PBE run on ZrSi₂CGe₂ (space group Imm2) finished: calculated bandgap = 0.00 eV
r2SCAN+rVV10 run on PbSnSSe (space group P4/mmm) (remark: doubtful: it includes the strain energy of another functional's geometry) finished: formation energy per atom = -0.56 eV/atom
r2SCAN run on SnS₂, free-standing 2D crystal finished: ionisation energy = 7.07 eV
PBE+rVV10L run on InGaS₂, free-standing 2D crystal, two layers, parallel, S over S (remark: doubtful) finished: ionisation energy = 6.45 eV
MACE-MPA-0 (machine-learned potential) run on Al4SbAsBi2 (space group P-4m2), 1 + 1 superlattice finished: volume = 29.7 Å^3/atom
SevenNet-0 (machine-learned potential) run on Sc2AlGaN4 (space group P4/mmm), 1 + 1 superlattice finished: volume = 10.4 Å^3/atom
TPSS run on Hg₂MgZnS₄ (space group P3m1), 1 + 1 superlattice finished: calculated bandgap = 0.78 eV
PBE+D3(BJ) run on BiSbTe₃, free-standing 2D crystal, two layers, parallel, Te over a deeper Te (remark: doubtful) finished: electron affinity (EA) = 4.30 eV
PET-MAD-S 1.6 (machine-learned potential) run on HfZrN₂ (space group P6̄m2) finished: volume = 11.8 Å^3/atom
PBEsol run on PdRh (space group R3̄m), 1 + 1 superlattice finished: calculated density = 12.42 g/cm3, mean nearest-neighbour distance = 2.703 Å, a-axis lattice constant = 2.707 Å, lattice parameter c = 13.23 Å, mean separation ⟨d⟩ between palladium and its 12 closest neighbors = 2.705 Å, mean separation ⟨d⟩ between rhodium and its 12 closest neighbors = 2.705 Å
r2SCAN run on chalcopyrite AgInSe₂ finished: calculated bandgap = 0.37 eV; vs lab value: band gap = 1.23 eV (approximate)
PBE run on tetragonal BaTiO₃ (space group P4mm) (remark: doubtful) finished: hole conductivity effective mass (directional harmonic mean) = 1.244 m_0
PBEsol run on Fe4PdPtNi2 (space group P4/mmm), 1 + 1 superlattice finished: volume = 12.1 Å^3/atom
AM05 run on NiAs-type MoN (space group P63/mmc) finished: D(E) averaged from about 0.4 eV below to about 0.4 eV above E_F = 0.488 states/eV per atom
PBEsol run on MgZnPI (space group Pc), 2 + 2 superlattice finished: calculated density = 3.753 g/cm3, mean nearest-neighbour distance = 2.447 Å, a-axis lattice constant = 7.653 Å, b = 8.364 Å, lattice parameter c = 7.192 Å, lattice angle β of the conventional cell = 107.8 deg
PET-OMat-S (machine-learned potential) run on Ta4Nb2C3N3 (space group P-62m), 1 + 1 superlattice finished: isotropic shear modulus μ (Hill approximation) = 185.4 GPa, E_VRH = 462.6 GPa, elastic tensor component C11 = 547.4 GPa, elastic tensor component C12 = 172.3 GPa, elastic tensor component C13 = 149.6 GPa, elastic tensor component C33 = 721.6 GPa
MACE-MPA-0 (machine-learned potential) run on CdZnSeS (space group Pmm2), 1 + 1 superlattice finished: volume = 24.8 Å^3/atom
rev-vdW-DF2 run on MoTe₂, free-standing 2D crystal, two layers, turned 180°, Te over Mo finished: calculated E_g^dir = 1.083 eV
PBEsol run on W₆ReMo (space group P2/m), 1 + 1 superlattice (remark: doubtful: the k-mesh, or the interpolation on it, may be too coarse) finished: a-axis lattice constant = 2.727 Å, b = 4.437 Å
optB88-vdW run on MoSTe, free-standing 2D crystal, two layers, parallel, S over Mo finished: binding energy per unit area between the two layers = 0.479 J m⁻²
PBE run on ZrS₂, free-standing 2D crystal, two layers, turned 180°, S over a deeper S finished: calculated bandgap = 0.91 eV
SevenNet-l3i5 (machine-learned potential) run on H₂Cd₂O₂BrCl (space group P3m1), 2 + 2 superlattice finished: formation energy per atom = -1.05 eV/atom
rev-vdW-DF2 run on SnGeSeS (space group Pm), 4 + 4 superlattice finished: calculated density = 5.180 g/cm3, mean nearest-neighbour distance = 2.591 Å, a-axis lattice constant = 4.424 Å, b = 3.938 Å, lattice parameter c = 22.26 Å, lattice angle β of the conventional cell = 90.07 deg
PBEsol run on ZrSnSi₄C₂Ge₄ (space group Pmm2), 1 + 1 superlattice (remark: doubtful) finished: D(E) averaged from about 0.4 eV below to about 0.4 eV above E_F = 0.329 states/eV per atom